| Formula | Case | Functional | Remark | NQCC C_Q for ¹⁷O [MHz] |
|---|---|---|---|---|
| amorphous InGaZnO_x (In/Ga/Zn molar ratio 2/2/1) | O atom (bonded to 1 In and 2 Ga at 1.83 to 2.19 Å), sample 6, generated by quenching, no defect introduced | HSE06 on r2SCAN geometries | such values missed their lab check; a learned potential made the glass; the sign means little, as η is near 1 | -2.58 |